Calculated properties

| Formula | Symmetry | System | observed | Method | Remark | Result |
|---|---|---|---|---|---|---|
| InN | R3m | - | InN (wurtzite, P63mc): band gap 0.67 eV (300 K) | TASK | - | calculated min. direct gap 0.400 eV |
| C₄H₆N₂Te₂Ge | Pmmn | P = 4 GPa | - | rVV10 | doubtful: the cell may not be fully relaxed | calculated min. direct gap 1.842 eV |
| YHCl₂ | P6₃/mmc | +1% strain along the [11̄00] axis, no transverse cell relaxation | - | DD-RSH-CAM | - | calculated min. direct gap 6.589 eV |
| AgRbC₂ | P4₂/mmc | - | - | HSE06 | - | calculated min. direct gap 3.547 eV |
| Ga4TeSe3 | P63mc | +0.5% uniaxial strain along [1-100] | - | rev-vdW-DF2 | - | calculated min. direct gap 0.298 eV |
| Ca₂Sr₂SiGe | Imma | (001) plane strained biaxially by -3% | - | MVS | - | calculated min. direct gap 0.813 eV |
| Ti₂Hg₃Rb₂S₈ | P1̄ | at the lattice parameters of Rb₂Hg₃Sn₂S₈ | - | HSE06 | - | calculated min. direct gap 2.986 eV |
| CdZnSr₄O₆ | C2/m | - | - | HSE06 | - | calculated min. direct gap 2.150 eV |
| PtSnHfSe₆ | R3 | P = 1 GPa | - | HSEsol | - | calculated min. direct gap 1.707 eV |
| H-type La₂Si₂O₇ | P1̄ | ε_[010] = -0.75%, uniaxial | - | HSE06 | - | calculated min. direct gap 6.889 eV |
| MgGa2GeO6 | R3 | - | - | HSE06 | - | calculated min. direct gap 5.074 eV; median energy of optical transitions 12.37 eV |
| CuTePSe | R3m | - | - | HSE06 | - | calculated min. direct gap 0.271 eV |